Computed values

r2SCAN with HSE06's shift gives non-crystalline Hf–Zr–Ta–Ti–O (9.6 at.% Hf, 9.6 at.% Zr, 8.9 at.% Ta, 3.8 at.% Ti and 68.2 at.% O) (remark: a learned potential made the glass) a calculated band gap energy by the Tauc method of 4.45 eV and a n (λ = 633 nm) of 2.141.

r2SCAN with HSE06's shift predicts that amorphous Ta39La33Hf28 oxide (remark: a learned potential made the glass) has a calculated band gap energy by the Tauc method of 4.98 eV and a n (λ = 633 nm) of 2.061.

r2SCAN with HSE06's shift predicts that amorphous Hf78Al12Si10 oxide (remark: a learned potential made the glass) has a calculated band gap energy by the Tauc method of 5.61 eV and a n (λ = 633 nm) of 2.016.

r2SCAN with HSE06's shift predicts that non-crystalline Al–Nb–O (28.2 at.% Al, 8.4 at.% Nb and 63.4 at.% O) (remark: a learned potential made the glass) has a calculated band gap energy by the Tauc method of 4.43 eV and a n (λ = 633 nm) of 1.845.

r2SCAN with HSE06's shift gives non-crystalline GaGeSe (atomic ratio Ga:Ge:Se = 17:28:55) (remark: a learned potential made the glass; this method failed a lab check: Tauc gap, between like materials) a calculated band gap energy by the Tauc method of 1.10 eV.

r2SCAN with HSE06's shift gives amorphous Al68Si25B7 oxide (remark: a learned potential made the glass) a calculated band gap energy by the Tauc method of 5.94 eV and a n (λ = 633 nm) of 1.604.

r2SCAN with HSE06's shift predicts that non-crystalline Zr–Al–Hf–Y–O–N (19.1 at.% Zr, 12.6 at.% Al, 4.5 at.% Hf, 4.5 at.% Y, 32.7 at.% O and 26.7 at.% N) (remark: a learned potential made the glass) has a calculated band gap energy by the Tauc method of 3.41 eV and a n (λ = 633 nm) of 2.335.

r2SCAN with HSE06's shift predicts that amorphous Sn11Ge6Sb6Te77 (remark: a learned potential made the glass; this method failed a lab check: Tauc gap, between like materials) has a calculated band gap energy by the Tauc method of 0.238 eV.

r2SCAN with HSE06's shift predicts that non-crystalline Hf–Si–Al–La–O (20.6 at.% Hf, 5.2 at.% Si, 4.5 at.% Al, 4.5 at.% La and 65.2 at.% O) (remark: a learned potential made the glass) has a calculated band gap energy by the Tauc method of 5.77 eV and a n (λ = 633 nm) of 1.940.

r2SCAN with HSE06's shift gives amorphous Si75P10B9Y6 oxide (remark: a learned potential made the glass) a calculated band gap energy by the Tauc method of 7.04 eV and a n (λ = 633 nm) of 1.509.

r2SCAN with HSE06's shift predicts that non-crystalline Si–Zr–Al–O–N (26.8 at.% Si, 8.9 at.% Zr, 4.9 at.% Al, 20.2 at.% O and 39.2 at.% N) (remark: a learned potential made the glass) has a calculated band gap energy by the Tauc method of 3.56 eV and a n (λ = 633 nm) of 2.093.

r2SCAN with HSE06's shift predicts that non-crystalline Si–P–Al–O (21.3 at.% Si, 7.5 at.% P, 3.9 at.% Al and 67.3 at.% O) (remark: a learned potential made the glass) has a calculated band gap energy by the Tauc method of 7.50 eV and a n (λ = 633 nm) of 1.491.